Computed values

thermal atomic layer deposition of PtSi from sequential Pt(CH3)2(CO)2 and SiH4 pulses on the silicon-terminated PtSi(011) surface (lattice parameters b < a < c), doses: 10 Pa for 2 s then 100 Pa for 10 s, with 5 s purges
functional: a mean-field microkinetic model on optB88-vdW//rev-vdW-DF2 (worse than guessing on published processes)
remark: this model missed its lab check; growth from the precursor alone may be false; the model has no sink for the precursor's carbon, so any that stays limits growth; saturation is unsure, as dense layers rebuild the surface; no growth of PtSi, with solid C favoured; that may be false, as this functional puts deposition too far uphill
net Pt growth per cycle (100 °C): 0.00 atoms/nm²
net Si growth per cycle (100 °C): 0.00 atoms/nm²